First-principles data

crystal & symmetry & functional & result \\
\hline
triclinic C$_{22}$H$_{36}$CuN$_6$O$_{12}$ & P$\bar{1}$, triclinic & r2SCAN+rVV10 & 2p-projected electron count per N site in the occupied bands 3.4; band center ε_2p − E$_{VBM}$ of occupied N states -5.19 eV; 1s-projected electron count per H site in the occupied bands 0.6; band center ε_1s − E$_{VBM}$ of occupied H states -5.37 eV; 3d-projected electron count per Cu site in the occupied bands 9.2; band center ε_3d − E$_{VBM}$ of occupied Cu states -1.94 eV \\
rhombohedral Cs$_2$CdMnBr$_6$ & R$\bar{3}$m, rhombohedral & r2SCAN+U+rVV10 & 4p-projected electron count per Br site in the occupied bands 5.7; band center ε_4p − E$_{VBM}$ of occupied Br states -1.69 eV \\
rhombohedral Sc$_2$Au$_4$ZnIn & R$\bar{3}$m, rhombohedral & r2SCAN & 5s-projected electron count per In site in the occupied bands 1.3; occupied In 5s band centre relative to E$_F$ -6.21 eV; 5p-projected electron count per In site in the occupied bands 2.8; occupied In 5p band centre relative to E$_F$ -3.41 eV \\
YScAuZn & F-43m & r2SCAN & 3d-projected electron count per Zn site in the occupied bands 9.9; occupied Zn 3d band centre relative to E$_F$ -7.39 eV \\
tetragonal YPd$_{14}$Sb & P4/mmm, tetragonal & r2SCAN & 4d-projected electron count per Y site in the occupied bands 2.0; occupied Y 4d band centre relative to E$_F$ -3.10 eV; 4d-projected electron count per Pd site in the occupied bands 9.3; occupied Pd 4d band centre relative to E$_F$ -2.50 eV; 5s-projected electron count per Sb site in the occupied bands 1.5; occupied Sb 5s band centre relative to E$_F$ -10.28 eV \\
triclinic (NH$_4$)$_2$Zn$_2$P$_6$O$_{18}$·8H$_2$O & P$\bar{1}$, triclinic & r2SCAN+rVV10 & 2p-projected electron count per N site in the occupied bands 4.2; band center ε_2p − E$_{VBM}$ of occupied N states -6.70 eV; 1s-projected electron count per H site in the occupied bands 0.4; band center ε_1s − E$_{VBM}$ of occupied H states -6.73 eV; 3d-projected electron count per Zn site in the occupied bands 10; band center ε_3d − E$_{VBM}$ of occupied Zn states -3.12 eV \\
tetragonal Ba$_2$CaSi$_4$B$_2$O$_{14}$ & I$\bar{4}$2m, tetragonal & r2SCAN & 2p-projected electron count per O site in the occupied bands 5.2; band center ε_2p − E$_{VBM}$ of occupied O states -2.57 eV \\
Y2Ga2Sn & P4/mbm & r2SCAN & 5s-projected electron count per Sn site in the occupied bands 1.2; occupied Sn 5s band centre relative to E$_F$ -7.92 eV; 5p-projected electron count per Sn site in the occupied bands 2.7; occupied Sn 5p band centre relative to E$_F$ -3.19 eV \\
monoclinic Sc$_6$CN$_2$S$_3$ & C2/m, monoclinic & r2SCAN & 3d-projected electron count per Sc site in the occupied bands 1.6; occupied Sc 3d band centre relative to E$_F$ -3.58 eV; 2p-projected electron count per C site in the occupied bands 3.5; occupied C 2p band centre relative to E$_F$ -2.69 eV; 2p-projected electron count per N site in the occupied bands 4.3; occupied N 2p band centre relative to E$_F$ -4.10 eV \\
cubic CaLaPdZn & F$\bar{4}$3m, cubic & r2SCAN & 5d-projected electron count per La site in the occupied bands 2.8; occupied La 5d band centre relative to E$_F$ -1.75 eV; 4f-projected electron count per La site in the occupied bands 0.2; occupied La 4f band centre relative to E$_F$ -1.69 eV; 4d-projected electron count per Pd site in the occupied bands 9.4; occupied Pd 4d band centre relative to E$_F$ -2.93 eV \\
monoclinic Sc$_6$Te$_3$Se$_2$S & C2/m, monoclinic & r2SCAN & 3d-projected electron count per Sc site in the occupied bands 2.0; occupied Sc 3d band centre relative to E$_F$ -2.74 eV; 5s-projected electron count per Te site in the occupied bands 1.7; occupied Te 5s band centre relative to E$_F$ -12.40 eV; 5p-projected electron count per Te site in the occupied bands 4.7; occupied Te 5p band centre relative to E$_F$ -3.98 eV \\
TbMo6S8 & R-3 & r2SCAN & 5d-projected electron count per Tb site in the occupied bands 1.7; 4d-projected electron count per Mo site in the occupied bands 5.2; occupied Mo 4d band centre relative to E$_F$ -2.64 eV; 3p-projected electron count per S site in the occupied bands 4.5; occupied S 3p band centre relative to E$_F$ -3.95 eV \\
monoclinic C$_{20}$H$_{30}$Se & C2, monoclinic & r2SCAN+rVV10 & 2p-projected electron count per C site in the occupied bands 3.2; 1s-projected electron count per H site in the occupied bands 0.7; band center ε_1s − E$_{VBM}$ of occupied H states -5.17 eV; 4p-projected electron count per Se site in the occupied bands 4.1; band center ε_4p − E$_{VBM}$ of occupied Se states -1.78 eV \\
tetragonal Zr$_5$Ge$_4$ & P4$_1$2$_1$2, tetragonal & r2SCAN & 4d-projected electron count per Zr site in the occupied bands 3.1; occupied Zr 4d band centre relative to E$_F$ -1.92 eV; 4s-projected electron count per Ge site in the occupied bands 1.3; occupied Ge 4s band centre relative to E$_F$ -8.92 eV; 4p-projected electron count per Ge site in the occupied bands 3.0; occupied Ge 4p band centre relative to E$_F$ -2.89 eV \\
Zr3Rh2Pd & P4/mmm & r2SCAN & 4d-projected electron count per Zr site in the occupied bands 2.9; occupied Zr 4d band centre relative to E$_F$ -2.82 eV; 4d-projected electron count per Rh site in the occupied bands 8.3; occupied Rh 4d band centre relative to E$_F$ -3.25 eV; 4d-projected electron count per Pd site in the occupied bands 9.2; occupied Pd 4d band centre relative to E$_F$ -3.83 eV \\
orthorhombic CaAg$_2$O$_4$ & Pbcm, orthorhombic & r2SCAN & 4d-projected electron count per Ag site in the occupied bands 9.1; band center ε_4d − E$_{VBM}$ of occupied Ag states -3.86 eV; 2p-projected electron count per O site in the occupied bands 5.0; band center ε_2p − E$_{VBM}$ of occupied O states -2.20 eV \\